Calculated properties

compound, case, method, remark, transition level above valence band of Si (+1/-1) [eV]
a regular Si-Si bond with added H near the interface of SiO2 on Si(001), 0.2 Å into the amorphous SiO2 from interface 2, TASK, one site in one model; the passivant doesn't stay bonded at the defect; the defect moves or rebonds away from this site; the same calculation in HSE06 missed its lab check, 0.56